DFT results

- Te3O5Se4 (Amm2): rev-vdW-DF2 density 4.633 g/cm3, mean distance to the closest neighbouring atom 2.092 Å, lattice constant a 3.830 Å, lattice constant b 7.816 Å, lattice constant c 18.65 Å, d_avg (Te site to first-shell neighbours) 1.991 Å
- cubic lead zirconate: PBEsol density 8.089 g/cm3, mean distance to the closest neighbouring atom 2.243 Å, lattice constant a 4.143 Å, Zr-site bond length averaged over the 6 nearest neighbours 2.072 Å [experiment: density = 7.9826 g/cm³ (cubic perovskite, 520 K, X-ray density from lattice constant), a = 4.16 Å (cubic perovskite, paraelectric, 523 K)]
- Ti4Al2CN (P-3m1): r2SCAN density 4.180 g/cm3, mean distance to the closest neighbouring atom 2.278 Å, lattice constant a 3.021 Å, lattice constant c 13.64 Å, Al-site bond length averaged over the 12 nearest neighbours 2.935 Å [experiment: Ti2AlC0.5N0.5 (alloy, 211 MAX phase, P63/mmc): density = 4.2 g/cm³]
- Mg6Se5Te (R3): LDA density 3.493 g/cm3, mean distance to the closest neighbouring atom 2.563 Å, lattice constant a 7.333 Å, lattice constant c 20.47 Å, Mg-site bond length averaged over the 4 nearest neighbours 2.584 Å